Computed values

Crystal	Symmetry	Functional	Result
Nb₁₂Ga₃Ge	Pmmm	r2SCAN	E_surf for the lowest-energy termination of the most easily formed face 1.93 J/m^2; work function of the most stable termination of the lowest-energy surface 4.05 eV
Hf₂TaC₃	Pnma	r2SCAN	E_surf for the lowest-energy termination of the most easily formed face 1.72 J/m^2; work function of the most stable termination of the lowest-energy surface 3.46 eV
AgSn4	Ccce	r2SCAN	E_surf for the lowest-energy termination of the most easily formed face 0.43 J/m^2; work function of the most stable termination of the lowest-energy surface 4.09 eV
ScPdGe	P-62m	r2SCAN+rVV10	E_surf for the lowest-energy termination of the most easily formed face 1.62 J/m^2
ScZr₃Sb₂	P4/nmm	r2SCAN	E_surf for the lowest-energy termination of the most easily formed face 0.87 J/m^2; work function of the most stable termination of the lowest-energy surface 2.76 eV
LuAgSn	P6̄2m	r2SCAN	E_surf for the lowest-energy termination of the most easily formed face 1.03 J/m^2
Sc2SbTe	P63/mmc	r2SCAN+rVV10	E_surf for the lowest-energy termination of the most easily formed face 0.88 J/m^2; work function of the most stable termination of the lowest-energy surface 3.93 eV
Ta2MoOs	Fm-3m	r2SCAN	E_surf for the lowest-energy termination of the most easily formed face 2.93 J/m^2; work function of the most stable termination of the lowest-energy surface 4.82 eV
W₇Mo	Im3̄m	r2SCAN	E_surf for the lowest-energy termination of the most easily formed face 3.14 J/m^2; work function of the most stable termination of the lowest-energy surface 4.48 eV
Y₃GaC	Pm3̄m	r2SCAN	E_surf for the lowest-energy termination of the most easily formed face 1.00 J/m^2; work function of the most stable termination of the lowest-energy surface 2.76 eV
Sc₅Sb₄Se	Immm	r2SCAN	E_surf for the lowest-energy termination of the most easily formed face 0.53 J/m^2; work function of the most stable termination of the lowest-energy surface 3.89 eV
Ti₃Re₂Ag	P4/mmm	r2SCAN	E_surf for the lowest-energy termination of the most easily formed face 1.00 J/m^2; work function of the most stable termination of the lowest-energy surface 3.97 eV
Sc₄Bi₃	I4̄3d	r2SCAN+rVV10	E_surf for the lowest-energy termination of the most easily formed face 0.83 J/m^2; work function of the most stable termination of the lowest-energy surface 3.88 eV
Sc₅Zn₂Sb	I4/mcm	r2SCAN+rVV10	E_surf for the lowest-energy termination of the most easily formed face 1.17 J/m^2
MgZr3	Pm-3m	r2SCAN	E_surf for the lowest-energy termination of the most easily formed face 0.74 J/m^2; work function of the most stable termination of the lowest-energy surface 3.01 eV
Zr₆PtPb₂	P6̄2m	r2SCAN	E_surf for the lowest-energy termination of the most easily formed face 1.32 J/m^2; work function of the most stable termination of the lowest-energy surface 4.16 eV
CaAuIn	Pnma	r2SCAN	E_surf for the lowest-energy termination of the most easily formed face 0.74 J/m^2; work function of the most stable termination of the lowest-energy surface 3.46 eV
FeAl₆	Cmcm	r2SCAN	E_surf for the lowest-energy termination of the most easily formed face 1.14 J/m^2
La₃Te₂S	P3̄m1	LDA	E_surf for the lowest-energy termination of the most easily formed face 0.60 J/m^2; work function of the most stable termination of the lowest-energy surface 2.96 eV
B20 PtAl	P213	r2SCAN	E_surf for the lowest-energy termination of the most easily formed face 1.55 J/m^2; work function of the most stable termination of the lowest-energy surface 4.48 eV
HfZr	P-6m2	r2SCAN	E_surf for the lowest-energy termination of the most easily formed face 1.77 J/m^2; work function of the most stable termination of the lowest-energy surface 4.36 eV
ZrFe₃Ge₂	P6₃/mmc	r2SCAN	E_surf for the lowest-energy termination of the most easily formed face 1.27 J/m^2; work function of the most stable termination of the lowest-energy surface 4.91 eV
GdRhZn	Pnma	r2SCAN+rVV10	E_surf for the lowest-energy termination of the most easily formed face 1.39 J/m^2
Zr₁₀In₃Sb₃	P6̄2m	r2SCAN+rVV10	E_surf for the lowest-energy termination of the most easily formed face 1.30 J/m^2; work function of the most stable termination of the lowest-energy surface 4.00 eV
α-ThSi2-type LaGe2	I41/amd	r2SCAN	E_surf for the lowest-energy termination of the most easily formed face 0.59 J/m^2; work function of the most stable termination of the lowest-energy surface 3.57 eV
HfZrC₂	P4/nmm	r2SCAN	E_surf for the lowest-energy termination of the most easily formed face 1.66 J/m^2; work function of the most stable termination of the lowest-energy surface 3.98 eV
Sc5TiN6	C2/m	r2SCAN	E_surf for the lowest-energy termination of the most easily formed face 1.38 J/m^2; work function of the most stable termination of the lowest-energy surface 2.55 eV
Ti₃Zn₃O	Fd3̄m	r2SCAN	E_surf for the lowest-energy termination of the most easily formed face 1.60 J/m^2
Sc₆Se₅	C2/m	r2SCAN	E_surf for the lowest-energy termination of the most easily formed face 0.46 J/m^2; work function of the most stable termination of the lowest-energy surface 3.13 eV
ZrGe	Cmcm	r2SCAN	E_surf for the lowest-energy termination of the most easily formed face 1.18 J/m^2; work function of the most stable termination of the lowest-energy surface 4.38 eV
Sc₅N₄	R3̄m	r2SCAN	E_surf for the lowest-energy termination of the most easily formed face 1.60 J/m^2; work function of the most stable termination of the lowest-energy surface 4.54 eV
La₃Ni₂Ga₃	Cmcm	r2SCAN	E_surf for the lowest-energy termination of the most easily formed face 0.65 J/m^2; work function of the most stable termination of the lowest-energy surface 2.34 eV